Hg2SSe (R-3m) / PET-MAD-S 1.6 (machine-learned potential) / incompressibility 65 GPa
TaAl (Cmmm) / PET-OMAD-S (machine-learned potential) (remark: doubtful: it relaxed to a cell whose proportions differ from the given one's by over 8%) / incompressibility 159 GPa
WMoTe4 (P-6m2) / rev-vdW-DF2 / incompressibility 39 GPa
TiRhAl (P3m1) / MACE-MPA-0 (machine-learned potential) / incompressibility 100 GPa
W2S3Te (Imm2) / PET-OMat-S+D3(BJ) (machine-learned potential) / incompressibility 53 GPa
In3GaSe3S (P3m1) / PBE+D3(BJ) / incompressibility 29 GPa
NiCuAl (P3m1) / MACE-MPA-0 (machine-learned potential) / incompressibility 131 GPa
WHfSe4 (P-6m2) / optB88-vdW / incompressibility 44 GPa
Nb3W2Mo2 (Fmm2) / PET-OMat-S (machine-learned potential) / incompressibility 220 GPa
2H-WSe2 / r2SCAN+rVV10 / incompressibility 52 GPa; vs lab value: bulk modulus = 72 GPa
Li2Sr (Fd-3m) / DFT (LDA) / incompressibility 14 GPa
hexagonal VB2 / PET-MAD-S 1.6 (machine-learned potential) / incompressibility 242 GPa; vs lab value: bulk modulus = 286 GPa